Compound & Space group & Case & Functional & Remark & Result \\
\hline
the aqueous equilibrium [Zr(OH)4(H2O)2] + C2H5NO2 ⇌ [Zr(C2H4NO2)(OH)3(H2O)] + 2 H2O & - & ligand, in any protonation state: acetohydroxamate & PBE0-D3(BJ)/SMD//B3LYP-D4 with no outer waters & not checked against measurements, and ωB97M-V/SMD's mean absolute error on binding constants is 8.1 log units & decadic logarithm of K_eq at 25 °C 10.0 \\
HCl* → Cl* + H* on Si-terminated CoSi2(111) & - & - & rev-vdW-DF2 & - & d(Cl–H) at the transition state for the bond being cleaved 1.49 angstrom; imaginary frequency of the transition state (magnitude, rigid slab) 532 1/cm; net Bader charge of the adsorbate at the transition state -0.21 e; ZPE(TS) − ZPE(reactant state) -0.09 eV \\
α-cristobalite SiO2(101) slab bearing 4.9 single silanols (≡Si-OH) per square nanometer of surface & - & band of the O-H stretch of OH bonded to Hf and Si (one mode per cell) at the reacting site after the step O-HfCl3* + H2O → O-HfCl2(OH)* + HCl (earlier: HfCl4 binds at O-H and loses Cl as HCl), 1.6 nm² cell & r2SCAN+rVV10 & the product may have lower forms & mean length of the bonds involved in the stretch 0.969 angstrom; longitudinal interatomic force constant (Cartesian IFC) of the bond 46.4 eV/Å² \\
cyclo[C(CHCH3)CHCHCHCHCH]* + O* → cyclo[C(CHCH2)CHCHCHCHCH]* + OH* on Mo(321) & - & - & r2SCAN+rVV10//rev-vdW-DF2 & the same calculation in rev-vdW-DF2 missed its lab check & E_act vs. separately adsorbed reactants 1.31 eV \\
reaction Ru(C2H5)Cp(CO)2* → Ru(cyclo[CCHCHCHCH])(C2H5)(CO)2* + H* on Ru(10-15) precovered with 8.9 NH per nm² & - & 1.69 nm² cell & harmonic transition-state theory on optB88-vdW//rev-vdW-DF2 & the same calculation in rev-vdW-DF2 missed its lab check on clean surfaces' barriers; may be too fast, as any rise to the separated fragments isn't counted & log10 of the forward rate coefficient in s⁻¹ at 200 °C 3.2; log10 of the forward rate coefficient in s⁻¹ at 300 °C 5.0; log10 of the forward rate coefficient in s⁻¹ at 400 °C 6.3; log₁₀ of the reaction probability per gas-surface collision at 300 °C, without blocking by the layer -1.6 \\
wurtzite ZnO & P63mc & H migration by the interstitial mechanism, path: the lowest for long-range travel, charge +1 & r2SCAN meta-GGA & a rival form or path lies close; not checked against measurements & lowest principal component of the activation elastic dipole tensor, transition state minus the orientation average of the ground state (positive if the crystal expands) -10.3 eV; ΔP_2 (ΔP_1 ≤ ΔP_2 ≤ ΔP_3), principal values of the saddle-point elastic dipole minus the orientation-averaged ground-state dipole, positive = expansive -3.0 eV; max. principal value of the migration dipole tensor, transition state minus orientational average of the ground state (> 0 for expansion) -0.9 eV \\
a shorted capacitor of tetragonal (P4mm) PbTiO3 (001) between Ru-ended RuAl(001) electrodes & - & 17 cation planes thick, ending in TiO2, CsCl-type RuAl strained to fit the film, abrupt single-domain model, planes counted from the interface that the polarization points away from & r2SCAN+rVV10 & not checked against measurements; the electrode is strained by up to 8.0% & polar cation–anion offset (out of plane, cation plane no. 13) 0.29 angstrom; polar cation–anion offset (out of plane, cation plane no. 14) 0.37 angstrom; polar cation–anion offset (out of plane, cation plane no. 15) 0.27 angstrom; polar cation–anion offset (out of plane, cation plane no. 16) 0.33 angstrom; polar cation–anion offset (out of plane, cation plane no. 17) 0.25 angstrom \\
gallium(III) nitride & F-43m, cubic & S_N at the (111) intrinsic stacking fault, charge +1 & r2SCAN meta-GGA & - & net atomic charge of S from Bader analysis, site nearest the fault plane -1.06 e; distance between sulfur and its closest atom, for S on the site nearest the fault plane 2.251 angstrom; Bader charge of S far from the fault -1.04 e; shortest bond length of S in the bulk-like region away from the fault 2.249 angstrom \\
the reaction cyclo[CH(SiH)CHCHCHCH]* → cyclo[CH(Si)CHCHCHCH]* + H* on Si-terminated C54-TiSi2(111) & - & - & harmonic transition-state theory on rev-vdW-DF2 & this method missed its lab check on barriers & log10 of the forward rate coefficient in s⁻¹ at 200 °C 8.4; log10 of the forward rate coefficient in s⁻¹ at 300 °C 9.2; log10 of the forward rate coefficient in s⁻¹ at 400 °C 9.8; common logarithm of the rate constant of the back reaction in s⁻¹ per site, at 300 °C and unit coverages 10.9 \\
HfZrO4 & Cmmm & W on Zr's site & DD-RSH-CAM & this charge state isn't settled & shortest W–O bond length, q = +2 1.90 angstrom; W displacement from the ideal lattice site, charge state +2 0.01 angstrom; shortest W–O bond length, q = +1 1.93 angstrom; W displacement from the ideal lattice site, charge state +1 0.00 angstrom; shortest W–O bond length, q = 0 2.02 angstrom; W displacement from the ideal lattice site, charge state 0 0.00 angstrom \\
KNa2 & P63/mmc, hexagonal & r2SCAN structure & HSE06 hybrid DFT & a lower, magnetic state may exist & areal ballistic conductance for transport normal to the (0001) plane 0.311 ×10¹⁵ S/m²; areal ballistic conductance for transport normal to the (10-10) plane 0.313 ×10¹⁵ S/m²; areal ballistic conductance for transport normal to the (11-20) plane 0.315 ×10¹⁵ S/m²; areal ballistic conductance for transport normal to the (10-11) plane 0.329 ×10¹⁵ S/m² \\
single gas-phase pair of neutral Mg and Ca atoms & - & lowest electronic state found, relative to the separate atoms & scalar-relativistic MP2 & not checked against measurements & two-body interaction energy at 0.125 Å separation 11917.4 eV; two-body interaction energy at 0.15 Å separation 8692.0 eV; two-body interaction energy at 0.2 Å separation 5012.3 eV; two-body interaction energy at 0.25 Å separation 3142.8 eV; two-body interaction energy at 0.3 Å separation 2123.1 eV; two-body interaction energy at 0.35 Å separation 1526.4 eV \\
near-interface Ga vacancy in a pseudomorphic Al0.5Ga0.5N/GaN(0001) heterostructure & - & 6.0 Å into the Al0.5Ga0.5N from interface 2, the N face, (000-1), of GaN against Al0.5Ga0.5N, at a site bonded to 4 N, Fermi level at the VBM of GaN, against α-Ga & HISS & one site in one model; the defect moves or rebonds away from this site; includes a wider rearrangement of the stack; not converged with the cell's size; a hybrid's energy for a metal is a doubtful reference; not checked against measurements & formation energy (q = +4) 5.59 eV \\
the reaction AlH3(N(CH3)3)* → AlH2(N(CH3)3)* + H* on Cu(111) & - & - & rev-vdW-DF2 & it probably has a faster way to split & d(Al–H) at the transition state for the bond being cleaved 2.02 angstrom; imaginary frequency of the transition state (magnitude, rigid slab) 267 1/cm; net Bader charge of the adsorbate at the transition state 0.39 e; ZPE(TS) − ZPE(reactant state) -0.07 eV \\
amorphous InGaZnO4 & - & Zn atom (neighbours O at 1.91, 1.96 and 2.02 Å; H at 1.76 Å; nearest metal Ga at 2.93 Å; 1.76 Å from the defect) at an O vacancy holding one H (charge +1; as H on metal; the missing O was bonded to 2 In, 1 Ga and 1 Zn; nearest metals In at 2.0 Å, Zn at 2.1 Å, Ga at 2.2 Å, In at 2.8 Å and Zn at 3.2 Å) & HSE06 on r2SCAN geometries & such values missed their lab check; a learned potential made the glass & QCC C_Q for Zn-67 -22.0 MHz; asymmetry parameter η of the electric field gradient tensor 0.72 \\
cubic diamond (carbon) & - & vacancy-Ge pair (V(C)–Ge(C)), net spin 2 μB at charge 0 and 1 μB at charge -1 & HISS & such values missed their lab check & E_em for electron capture at q = 0 (vertical, if radiative) 3.59 eV; vertical optical transition energy for electron ionization at q = -1 3.89 eV; vertical emission energy for radiative hole capture at charge state -1 2.13 eV; vertical absorption energy for exciting a valence band electron to the defect at charge 0 2.43 eV \\
amorphous silicon oxycarbide with 9% C and no H (modelled as Si42C10O64) & - & reaction Si-O + HCl → Si-Cl + H-O of one molecule with one Si-O bond, at one 1.67 Å bond picked as typical, with the attacked Si bonded to 3 O and 1 C, and the leaving O to 2 Si at an angle of 131° to the bond & transition-state theory on r2SCAN+rVV10 & not checked against measurements; the glass is a bond-switching model; no tunnelling or back reaction & log10 of the attempt frequency in s⁻¹ at 900 °C, including the zero-point energy factor 11.2 \\
single Ru atom adsorbed on TiN(111) with a complete F overlayer at the bulk-continuation N sites & - & - & transition-state theory on rev-vdW-DF2 with r2SCAN+rVV10's prefactor & the same calculation in r2SCAN+rVV10 missed its lab check on barriers; an idealized termination & single-path hopping rate in the most favourable direction at 25 °C 1.9e-06 s⁻¹; single-path hopping rate in the most favourable direction at 100 °C 0.0099 s⁻¹; single-path hopping rate in the most favourable direction at 250 °C 170 s⁻¹; single-path hopping rate in the most favourable direction at 400 °C 37000 s⁻¹ \\
short-circuited Al/KNbO3/Al heterostructure (tetragonal P4mm film, all layers (001)-oriented) & - & 17 cation planes thick, ending in KO, fcc Al strained to fit the film, abrupt single-domain model & r2SCAN+rVV10 & not checked against measurements; an electrode reconstructed; carriers spilled into the film in r2SCAN+rVV10, so barriers and fields reflect a pinned band edge, not the interface & out-of-plane polarization of the mid-film structure, evaluated at zero field 20.4 μC/cm2 \\
vacant O site with 2 of the surrounding O atoms replaced by 2 N near the SiO2/InGaZnO4 interface (both amorphous, model 2) & - & 0.4 Å into the amorphous SiO2 from interface 1 & r2SCAN meta-GGA & one site in one model; a nearby site is lower; a lower state of another sort isn't counted; includes a wider rearrangement of the stack; the same calculation in HSE06 missed its lab check & thermodynamic transition level ε(+1/0) relative to the valence band maximum of amorphous InGaZnO4 0.25 eV \\
H-covered Si(001)-2×1 & - & band of the Si-H stretch of SiH bonded to three Si (2 modes per cell) at the reacting site after the step H* + H* → H2(g) (with one atom from each of two neighbouring top atoms that aren't dimerised (SiH-H and SiH-H); each site atom also has an outer H), 2.4 nm² cell & GGA-PBEsol & not checked against measurements; the product may have lower forms & infrared intensity per cell for polarization perpendicular to the surface 27 km/mol \\
substitutional nitrogen impurity (N_O) in amorphous In-Ga-Zn-O of composition In:Ga:Zn = 2:1:2 & - & at an O site originally bonded to Zn at 1.97 Å, In at 2.04 Å, In at 2.09 Å & r2SCAN meta-GGA & a learned potential made the glass; not checked against measurements, and a related check on crystals missed; a single hole may be bound too weakly; one site in one model; in a larger cell the conduction band may take its electrons & effective two-electron correlation energy (U_eff) 0.74 eV \\
amorphous Ga-Zn oxide (Ga:Zn = 1:5) & - & O atom (of a hydroxyl; neighbours Zn at 1.94 Å (which has 4 O), Zn at 2.08 Å (4 O), Zn at 2.12 Å (4 O); H at 0.967 Å; 0.97 Å from the defect) at interstitial H (charge +1; as a hydroxyl; nearest metals Zn at 2.4 Å, Zn at 2.6 Å, Zn at 2.6 Å, Zn at 2.6 Å and Zn at 2.7 Å) & HSE06 on r2SCAN geometries & such values missed their lab check; a learned potential made the glass & electric quadrupole coupling constant C_Q of the O-17 nucleus -6.49 MHz; asymmetry parameter η of the electric field gradient tensor 0.63 \\
Ga-Zn-O in the amorphous phase (Ga:Zn at. ratio 1:1) & - & Ga atom (neighbours O at 1.85, 1.90 and 1.92 Å; H at 1.57 Å; nearest metal Ga at 2.94 Å; 1.57 Å from the defect) at an O vacancy holding one H (charge 0; as H on metal; the missing O was bonded to 1 Ga and 3 Zn; nearest metals Ga at 1.9 Å, Zn at 2.4 Å, Zn at 2.6 Å, Ga at 2.8 Å and Zn at 2.9 Å) & LAK on r2SCAN geometries & a learned potential made the glass; this form is never the stable one in HSE06 & local s spin magnetization inside the PAW sphere 0.003 electrons; on-site p spin magnetisation within the PAW radius 0.006 electrons; d-orbital spin population in the atom's PAW sphere 0.000 electrons \\